- WB (space group C2/c), S substituting for B, 1 in 14: PET-MAD-S 1.6 (machine-learned potential) energy of substitution 4.37 eV
- AlAu2Mg3Y3 (space group No. 189), Mg_i^× defect, 27 atoms/cell: WC density of states within about 0.4 eV of the Fermi energy 0.553 states/eV per atom
- Mg3CdSn2O8 (space group C2/m), Al substituting for Sn, 1 in 4: LDA (remark: doubtful: it includes the strain energy of another functional's geometry) energy of substitution -1.75 eV
- Cl2CsFHg (010) (space group No. 11), film 6.7 angstroms in thickness: LDA (remark: doubtful: it includes the strain energy of another functional's geometry) surface energy 0.22 J m-2
- BaCuGe3 (space group No. 107), La_Ba defect, sublattice concentration 1/5: r2SCAN density of states within about 0.4 eV of the Fermi energy 0.258 states/eV per atom
- BaMgF4 (space group Cmc21), (010) surface, 7.3 Å film: HSE06 average nearest-neighbor distance 2.075 angstrom, slab thickness between the outermost nuclei 5.521 angstrom, shortest interatomic distance d_min 1.924 angstrom
- BaCaZn (100) (space group No. 107), film 13.5 angstroms in thickness: PBEsol E_vac − E_F 2.80 eV
- HfZr2NbN4 (space group P4/mmm), (110) surface, 9.0 Å film: PBEsol E_vac − E_F 2.46 eV
- B4InSb5 (100) (space group No. 44), film 3.7 angstroms in thickness: r2SCAN surface energy 0.63 J m-2
- CuNpOP (100) (space group No. 129), film 7.4 angstroms in thickness: optPBE-vdW net spin moment 0.77 μ_B/atom
- YInZnS3 (space group Cmcm), neutral Y-on-Zn antisite, 36-atom cell: HISS (remark: doubtful) calculated largest energy gap near the Fermi level 0.812 eV
- CoNi5Rh4 (100) (space group No. 12), film 19.1 angstroms in thickness: HSE06 (remark: doubtful: the run may have ended in a false, metastable or unconverged electronic or spin state) density of states within about 0.2 eV of the Fermi energy 0.319 states/eV per atom, spin polarization ratio near the Fermi energy -27.06 %